First-principles data

We ran HSE06 + SOC on monoclinic Ba₂ZnAsN (space group P2₁/m, monoclinic) and found that its undoped Seebeck coefficient with scattering by density of states (900 K) is 583 μV/K.
We ran HSE06 + SOC on holes in Cs2LiNbS4 (space group P-1) and found that its highest power factor over relaxation time (300 K) is 15 ×10¹⁰ W/(m K² s), its highest power factor over relaxation time (600 K) is 25 ×10¹⁰ W/(m K² s) and its highest power factor over relaxation time (900 K) is 27 ×10¹⁰ W/(m K² s).
We ran DFT-r2SCAN on Sc6MoO12 (space group R-3) (at 600 K) and found that its frequency below which heat is carried (50%) is 70 cm-1 and its frequency below which heat is carried (90%) is 282 cm-1.
When holes in monoclinic yttrium silver tin selenide (YAgSn₂Se₄) (space group P2/m, monoclinic) is calculated with r²SCAN + SOC (remark: The undoped crystal's own electrons and holes change the coefficient by 10 μV/K or more up to 10¹⁸ per cm³ at 600 K and up to 10¹⁹ at 900 K, and the second set's often at heavier doping and lower temperature too. Those values hang on the gap, and on giving electrons and holes the same relaxation time. r2SCAN usually makes a gap too narrow. HSE06 gives these bands a gap of 0.90 eV), the highest power factor over relaxation time (300 K) is 20 ×10¹⁰ W/(m K² s), the highest power factor over relaxation time (600 K) is 49 ×10¹⁰ W/(m K² s) and the highest power factor over relaxation time (900 K) is 74 ×10¹⁰ W/(m K² s).
We ran DFT-r2SCAN on orthorhombic ordered Cd₀.₂Zn₀.₈Se₀.₈S₀.₂ (space group Imm2, orthorhombic) and found that its band gap's slope at 300 K (by thermal expansion) is -0.09 meV/K, its band gap's zero point shift (by thermal expansion) is -18 meV and its band gap's shift at 300 K (by thermal expansion) is -32 meV.
We ran DFT-r2SCAN on cubic Zr₆Co₂₃ intermetallic (space group Fm3̄m, cubic) (remark: without LO-TO splitting) and found that its top optical phonon is 317 cm⁻¹.
We ran HSE06 + SOC on laitakarite (Bi₄Se₃) (space group R3̄m, rhombohedral) and found that its undoped Seebeck coefficient (300 K) is -41 μV/K, its undoped Seebeck coefficient (600 K) is -70 μV/K and its undoped Seebeck coefficient (900 K) is -73 μV/K.
We ran HSE06 + SOC on electrons in the conduction band of monoclinic rubidium beryllium fluoride (RbBe₂F₅) (space group C2, monoclinic) and found that its Seebeck coefficient at 300 K (doping 1e+18 per cm³) is -424 μV/K, its Seebeck coefficient at 300 K (doping 1e+19 per cm³) is -232 μV/K and its Seebeck coefficient at 300 K (doping 1e+20 per cm³) is -79 μV/K.
We ran DFT-HSE06 on monoclinic BaAgAsSe₃ (space group C2/m, monoclinic) and found that its electronic permittivity is 7.11, its refractive index is 2.67, its birefringence is 0.254, its reflectance below the gap is 0.207 and its electronic polarisability is 26.8 Å³ per formula unit.
When tetragonal Zn₂SiSe₄ (space group I4̄2m, tetragonal) is calculated with DFT-r2SCAN, the nearest neighbours (Si–Se) is 2.28 Å and the nearest neighbours (Zn–Se) is 2.46 Å.
We ran HSE06 + SOC on MgZrN2 (space group I41/amd) and found that its undoped Seebeck coefficient (a, 900 K) is -490 μV/K and its undoped Seebeck coefficient (c, 900 K) is 339 μV/K.
We ran r²SCAN+rVV10 on orthorhombic BiCdSe₂Br (space group Pnma, orthorhombic) and found that its vibrational free energy (50 K) is 18 meV/atom, its vibrational free energy (100 K) is 10 meV/atom, its vibrational free energy (200 K) is -19 meV/atom, its vibrational free energy (298 K) is -61 meV/atom, its vibrational free energy (600 K) is -233 meV/atom and its vibrational free energy (1000 K) is -520 meV/atom.
We ran r²SCAN + SOC on holes in tetragonal Ca₂SiB₂O₇ (space group P4̄2₁m, tetragonal) (remark: The holes are so heavy that they may hop rather than move in bands, which the calculation assumes) and found that its Seebeck coefficient at 300 K (doping 1e+18 per cm³) is 811 μV/K, its Seebeck coefficient at 300 K (doping 1e+19 per cm³) is 613 μV/K, its Seebeck coefficient at 300 K (doping 1e+20 per cm³) is 415 μV/K and its Seebeck coefficient at 300 K (doping 1e+21 per cm³) is 218 μV/K.
We ran DFT-r2SCAN on Na3WO4Cl (space group P4/nmm) and found that its highest phonon frequency is 947 cm-1, its mean phonon frequency is 294 cm-1, its Debye temperature of the mean phonon frequency is 564 K, its widest phonon gap is 436 cm-1, its zero point energy is 54.7 meV/atom and its isochoric specific heat at 298 K is 0.524 J/(g K).
We ran DFT-r2SCAN on cubic IrSbTe (space group P2₁3, cubic) (remark: signs depend on the cell's orientation) and found that its piezoelectric strain coefficient (d14) is 1.8 pC/N.
We ran r²SCAN and r²SCAN+rVV10 on tetragonal magnesium gallium aluminum selenide (MgGaAlSe₄) (space group I4̄, tetragonal) and found that its largest Pockels coefficient is 2.59 pm/V, its largest n3r is 32.6 pm/V and its largest n3r over the permittivity along the field is 4.09 pm/V.
When tetragonal cadmium beryllium telluride (CdBeTe₂) (space group I4̄2d, tetragonal) is calculated with r²SCAN+rVV10, the mean phonon frequency (Cd) is 99 cm-1, the mean phonon frequency (Be) is 415 cm-1 and the mean phonon frequency (Te) is 114 cm-1.
We ran DFT-r2SCAN on SrZr(PO4)2 (space group P-1) and found that its highest polar longitudinal frequency is 1218 cm-1.
We ran DFT-r2SCAN on monoclinic Cu2SiS3 (space group Cc) and found that its mean linear thermal expansion at 300 K is 11.1 ppm/K, its mean linear thermal expansion from 300 to 1000 K is 12.2 ppm/K, its fully quasi harmonic thermal expansion at 300 K is 11.7 ppm/K, its mean Gruneisen parameter at 300 K is 1.38, its thermal pressure at 300 K is 2.9 MPa/K and its zero point swelling is 0.68 % of volume.
When orthorhombic Ag₂CdGeS₄ (space group Pna2₁, orthorhombic) (temp. 300 K) is calculated with DFT-r2SCAN, the cubic forces at classical thermal displacements percent of harmonic is 23, the four phonon percent of heat carrying phonons scattering is 26 and the tunnelling percent of conductivity is 33.
When SrNi2V2O8 (space group I41cd) (at 600 K) is calculated with r²SCAN+U, the median free path (heat carriers) is 7.4 nm, the median speed (heat carriers) is 2.6 km/s and the median lifetime (heat carriers) is 2.9 ps.
We ran r²SCAN+rVV10 and r²SCAN on cubic ordered Mg₀.₇₅Cd₀.₂₅Te (space group P4̄3m, cubic) and found that its elastic constant (C11) is 50.0 GPa, its elastic constant (C12) is 34.5 GPa and its elastic constant (C44) is 18.8 GPa.
We ran DFT-r2SCAN on trigonal barium indium gallium fluoride (BaInGaF₆) (space group P3m1, trigonal) and found that its rms displacement at 298 K (Ba, c) is 0.112 Å, its rms displacement at 298 K (Ba, perpendicular to c) is 0.121 Å, its rms displacement at 298 K (In, c) is 0.161 Å, its rms displacement at 298 K (In, perpendicular to c) is 0.135 Å, its rms displacement at 298 K (Ga, c) is 0.115 Å and its rms displacement at 298 K (Ga, perpendicular to c) is 0.089 Å.
We ran HSE06 + SOC on electrons in the conduction band of orthorhombic ZnAlON (space group Pmc2₁, orthorhombic) and found that its Seebeck coefficient at 900 K (doping 1e+18 per cm³) is -483 μV/K, its Seebeck coefficient at 900 K (doping 1e+19 per cm³) is -288 μV/K and its Seebeck coefficient at 900 K (doping 1e+20 per cm³) is -118 μV/K.